DFT results

Compound  Symmetry  System  Functional  Density of electronic states g(E) within roughly 0.4 eV on either side of the Fermi level [states/eV per atom]
ordered PtNiGa$_{1.5}$Al$_{1.5}$  Pm  -  r2SCAN  0.221
Janus PtSSe  P3m1  -  LDA  0.209
hexagonal antiperovskite Ba$_3$LiN  -  neutral lithium vacancy defect (Vac$_\text{Li}$), cell size N$_{atoms}$ = 30  LDA  0.852
lanthanum ruthenium aluminum boride LaRu$_2$Al$_2$B  P4/mmm  neutral boron vacancy defect (Vac$_\text{B}$), cell size N$_{atoms}$ = 24  PBE  0.570
iridium nickel silicide IrNiSi$_2$  Pmm2  -  PBEsol  0.275
Au4In3Sn  Pmm2  Ag substituting for Au (next to 2 Au, 3 In and 4 Sn), 6.25% Ag  PW91  0.344
2H-metallic silver  -  substitutional germanium dopant (Ge$_\text{Ag}$), 1 in every 36 substituted  PBEsol  0.276
NbS$_2$Se$_2$W  P3m1  selenium-site nitrogen (N$_\text{Se}$) (next to 3 Nb), 1 in every 8 substituted  PBE+D3(BJ)  0.373